compound & space group & system & method & remark & result \\
\hline
HfZrO4 & P21 & interstitial H, an ordered alloy, with the pure elements as reservoirs & rev-vdW-DF2 with HSE06 band edges & a lower state may be missing; not checked against measurements & formation energy with the Fermi level at midgap 0.34 eV; thermodynamically stable charge state at E$_{F}$ = E$_{VBM}$ + E$_{g}$/2 1 e \\
3R-molybdenum disulphide & R3m, #160 & point defect $\mathrm{Se_{S}}$, 3a site, 3-fold coordinated by Mo, average neighbour distance 2.40 Å, with elemental reservoirs & HSE06 & not checked against measurements & formation energy with the Fermi level at midgap 0.31 eV; thermodynamically stable charge state at E$_{F}$ = E$_{VBM}$ + E$_{g}$/2 0.00 e; formation energy (charge 0, Fermi level at VBM) 0.31 eV \\
HfO2 & P42/nmc & interstitial Fe, with the pure elements as reservoirs & HSE06 & a lower state may be missing; a hybrid suits this metal reservoir poorly; not checked against measurements & formation energy with the Fermi level at midgap 2.21 eV; thermodynamically stable charge state at E$_{F}$ = E$_{VBM}$ + E$_{g}$/2 2 e; formation energy (charge +3, Fermi level at VBM) -6.69 eV; formation energy (charge +2, Fermi level at VBM) -4.11 eV; formation energy (charge +1, Fermi level at VBM) -0.59 eV; formation energy (charge 0, Fermi level at VBM) 4.88 eV \\
tetragonal BaTiO3 & P4mm & Al on Ba's site, with the pure elements as reservoirs & r2SCAN with HSE06 band edges & the perfect host is probably unstable at 0 K; not checked against measurements & formation energy with the Fermi level at midgap 1.51 eV; thermodynamically stable charge state at E$_{F}$ = E$_{VBM}$ + E$_{g}$/2 1 e \\
rhombohedral antimony(III) telluride & - & point defect $\mathrm{O_{Te}}$, 6c Wyckoff site, 3 Sb neighbors at an average of 3.00 Å, chemical potentials referenced to the elemental phases (Δμ$_{i}$ = 0) & r2SCAN+rVV10 with HSE06 band edges & an unsure finite-size correction; a lower state may be missing; not checked against measurements & formation energy with the Fermi level at midgap -0.80 eV; thermodynamically stable charge state at E$_{F}$ = E$_{VBM}$ + E$_{g}$/2 0.00 e \\
c-boron phosphide & - & point defect $\mathrm{Ru_{B}}$, chemical potentials referenced to the elemental phases & r2SCAN with HSE06 band edges & not checked against measurements & formation energy with the Fermi level at midgap 2.82 eV; thermodynamically stable charge state at E$_{F}$ = E$_{VBM}$ + E$_{g}$/2 1 e \\
ZrO2 & Pca21 & F on O's site, on the 4a site with 3 Zr + 1 O neighbours at a mean 2.23 Å, with the pure elements as reservoirs & r2SCAN with HSE06 band edges & not checked against measurements & formation energy with the Fermi level at midgap -1.09 eV; thermodynamically stable charge state at E$_{F}$ = E$_{VBM}$ + E$_{g}$/2 1 e \\
ferroelectric lithium niobate & R3c, #161 & point defect $\mathrm{Ru_{Nb}}$, chemical potentials referenced to the elemental phases & HSE06 & a hybrid suits this metal reservoir poorly; not checked against measurements & formation energy with the Fermi level at midgap 7.03 eV; thermodynamically stable charge state at E$_{F}$ = E$_{VBM}$ + E$_{g}$/2 0.00 e; formation energy (charge +3, Fermi level at VBM) 3.58 eV; formation energy (charge +2, Fermi level at VBM) 4.39 eV; formation energy (charge +1, Fermi level at VBM) 5.55 eV; formation energy (charge 0, Fermi level at VBM) 7.03 eV \\
alpha-aluminium fluoride & R$\bar{3}$c, #167 & point defect $\mathrm{As_{F}}$, chemical potentials referenced to the elemental phases & HSE06 & not checked against measurements & formation energy with the Fermi level at midgap 9.82 eV; thermodynamically stable charge state at E$_{F}$ = E$_{VBM}$ + E$_{g}$/2 1 e; formation energy (charge +4, Fermi level at VBM) -7.03 eV; formation energy (charge +3, Fermi level at VBM) -3.57 eV; formation energy (charge +2, Fermi level at VBM) 0.02 eV; formation energy (charge +1, Fermi level at VBM) 4.56 eV \\
cubic yttria & Ia$\bar{3}$, #206 & point defect $\mathrm{Cu_{i}}$, chemical potentials referenced to the elemental phases & r2SCAN with HSE06 band edges & a lower state may be missing; not checked against measurements & formation energy with the Fermi level at midgap 2.26 eV; thermodynamically stable charge state at E$_{F}$ = E$_{VBM}$ + E$_{g}$/2 1 e \\
wurtzite cadmium selenide & - & point defect $\mathrm{As_{Cd}}$, chemical potentials referenced to the elemental phases & rev-vdW-DF2 with HSE06 band edges & not checked against measurements & formation energy with the Fermi level at midgap 1.64 eV; thermodynamically stable charge state at E$_{F}$ = E$_{VBM}$ + E$_{g}$/2 1 e \\
ordered GeSe$_{0.75}$S$_{0.25}$ & P$\bar{1}$, #2 & point defect $\mathrm{B_{i}}$, chemically ordered alloy, elemental reservoirs (Δμ$_{i}$ = 0 for all species) & r2SCAN+rVV10 with HSE06 band edges & a lower state may be missing; not checked against measurements & formation energy with the Fermi level at midgap 2.06 eV; thermodynamically stable charge state at E$_{F}$ = E$_{VBM}$ + E$_{g}$/2 1 e \\
ordered Ge$_{0.25}$Si$_{0.75}$ & P$\bar{4}$m2, #115 & point defect $\mathrm{Zr_{Si}}$, ordered alloy, Wyckoff 2g, site coordination 2 Si + 2 Ge, d$_{avg}$ = 2.38 Å, all Δμ = 0 vs. the pure elements & r2SCAN with HSE06 band edges & not checked against measurements & formation energy with the Fermi level at midgap 1.89 eV; thermodynamically stable charge state at E$_{F}$ = E$_{VBM}$ + E$_{g}$/2 0.00 e \\
zinc-blende aluminum arsenide & F$\bar{4}$3m, #216 & point defect $\mathrm{Mg_{i}}$, chemical potentials referenced to the elemental phases & HSE06 & a lower state may be missing; not checked against measurements & formation energy with the Fermi level at midgap 1.21 eV; thermodynamically stable charge state at E$_{F}$ = E$_{VBM}$ + E$_{g}$/2 2 e; formation energy (charge +2, Fermi level at VBM) -0.88 eV \\
alpha-aluminum oxide & R$\bar{3}$c, #167 & point defect $\mathrm{Ca_{Al}}$, chemical potentials referenced to the elemental phases & HSE06 & a lower state may be missing; not checked against measurements & formation energy with the Fermi level at midgap 2.47 eV; thermodynamically stable charge state at E$_{F}$ = E$_{VBM}$ + E$_{g}$/2 -1 e; formation energy (charge +1, Fermi level at VBM) 4.69 eV; formation energy (charge 0, Fermi level at VBM) 5.58 eV; formation energy (charge -1, Fermi level at VBM) 6.53 eV \\
4H-silicon carbide & P6$_{3}$mc, #186 & point defect $\mathrm{Mn_{i}}$, chemical potentials referenced to the elemental phases & rev-vdW-DF2 with HSE06 band edges & a lower state may be missing; not checked against measurements & formation energy with the Fermi level at midgap 4.73 eV; thermodynamically stable charge state at E$_{F}$ = E$_{VBM}$ + E$_{g}$/2 1 e \\
ZnInGaO$_{4}$ (indium gallium zinc oxide) & R3m, #160 & point defect $\mathrm{As_{i}}$, chemical potentials referenced to the elemental phases & rev-vdW-DF2 with HSE06 band edges & a lower state may be missing; an unsure finite-size correction; not checked against measurements & formation energy with the Fermi level at midgap 1.67 eV; thermodynamically stable charge state at E$_{F}$ = E$_{VBM}$ + E$_{g}$/2 3 e \\
quartz-type germania & - & point defect $\mathrm{Mg_{i}}$, chemical potentials referenced to the elemental phases & rev-vdW-DF2 with HSE06 band edges & a lower state may be missing; not checked against measurements & formation energy with the Fermi level at midgap -3.85 eV; thermodynamically stable charge state at E$_{F}$ = E$_{VBM}$ + E$_{g}$/2 2 e \\
As$_{2}$Se$_{3}$ (arsenic selenide) & C2/m, #12 & point defect $\mathrm{Na_{i}}$, chemical potentials referenced to the elemental phases & r2SCAN+rVV10 with HSE06 band edges & a lower state may be missing; not checked against measurements & formation energy with the Fermi level at midgap -1.46 eV; thermodynamically stable charge state at E$_{F}$ = E$_{VBM}$ + E$_{g}$/2 1 e \\
Si2CN4 & Aea2 & Mg on Si's site, with the pure elements as reservoirs & HSE06 & not checked against measurements & formation energy with the Fermi level at midgap 2.12 eV; thermodynamically stable charge state at E$_{F}$ = E$_{VBM}$ + E$_{g}$/2 -2 e; formation energy (charge 0, Fermi level at VBM) 5.60 eV; formation energy (charge -1, Fermi level at VBM) 6.39 eV; formation energy (charge -2, Fermi level at VBM) 7.93 eV \\
InAl7N8 & Cm & W on In's site, an ordered alloy, with the pure elements as reservoirs & r2SCAN with HSE06 band edges & not checked against measurements & formation energy with the Fermi level at midgap 0.97 eV; thermodynamically stable charge state at E$_{F}$ = E$_{VBM}$ + E$_{g}$/2 2 e \\
cubic boron arsenide & F$\bar{4}$3m, #216 & point defect $\mathrm{Sn_{As}}$, chemical potentials referenced to the elemental phases & rev-vdW-DF2 with HSE06 band edges & not checked against measurements & formation energy with the Fermi level at midgap 1.92 eV; thermodynamically stable charge state at E$_{F}$ = E$_{VBM}$ + E$_{g}$/2 -1 e \\
Pb$_{2}$ZrTiO$_{6}$ (PZT 50/50) & R3m, #160 & point defect $\mathrm{Ga_{Pb}}$, 3a site, 9-fold coordinated by O, average neighbour distance 2.77 Å, with elemental reservoirs & rev-vdW-DF2 with HSE06 band edges & not checked against measurements & formation energy with the Fermi level at midgap 0.73 eV; thermodynamically stable charge state at E$_{F}$ = E$_{VBM}$ + E$_{g}$/2 1 e \\
α-quartz silica & P3$_{2}$21, #154 & point defect $\mathrm{Br_{O}}$, chemical potentials referenced to the elemental phases & r2SCAN with HSE06 band edges & not converged with the cell's size; not checked against measurements & formation energy with the Fermi level at midgap 5.25 eV; thermodynamically stable charge state at E$_{F}$ = E$_{VBM}$ + E$_{g}$/2 1 e \\